Compound, Space group, System, Theory, Result, experimental value
La₄MnO₇, #186, -, PBE+U, volume 16 Å³/atom, -
Hf₂CuAl₃, #8, -3% biaxial strain parallel to (001), PBEsol, volume 16 Å³/atom, -
RbInZr₂O₆, #121, -, PBE, hole mass (harmonic mean over directions) 1.457 m_e, -
α-gallium oxide, -, +3% biaxial strain parallel to (0001), PBEsol, lattice constant a 5.155 Å; lattice constant c 13.15 Å; density 6.169 g/cm³; mean distance to the nearest neighbour 1.964 Å; shortest distance from Ga to its first shell of neighbours 1.964 Å; longest distance from Ga to its first shell of neighbours 2.105 Å, "unstrained Ga2O3 (α, R-3c): a = 4.98, c = 13.43 Å, density = 6.48 g/cm³ (293 K)"